First-principles data

At the GGA-PBEsol level, Na2CuClBr2 [P3m1] shows an atomic volume of 21.9 Å³ per atom.
At the LDA level, AlB12C2 [R-3m] shows a DOS within ~0.4 eV of E_F of 0.135 states/eV per atom.
At the GGA-PBE level, Co2Al13Cd [Amm2] shows an atomic volume of 16.1 Å³ per atom.
According to MEAM (force field), FePd [P3m1] has a K_0 of 173 GPa.
According to LDA, SbGaAs2 [R3m] has a lowest optical phonon frequency at Γ (imaginary shown as negative) of 20.30 cm^-1.
At the GLLB-SC level, beta-Ga2Se3 [Cc] shows an electron effective mass m* of 0.18 m_0.
At the r²SCAN level, β-Mg3As2 shows a mass per unit volume of 3.494 g cm⁻³, a mean nearest-neighbor separation of 2.663 Å, a unit cell dimension a of 4.261 Å, a c of 6.735 Å and a mean distance between the arsenic site and the 7 closest atoms of 2.758 Å. Measurements on it find a = 4.26, c = 6.738 Å (hexagonal high-temperature modification). Measurements on Mg3As2 (phase not stated) find a density of 3.148 g/cm³ (298 K).
According to PET-OMAD-S (machine-learned potential), In4NPAs2 [Pm] (+2.4% uniaxial strain along [010]) has a strain energy of 3.451 meV/atom and a uniaxial stress σ (positive in tension) of 1.872 GPa.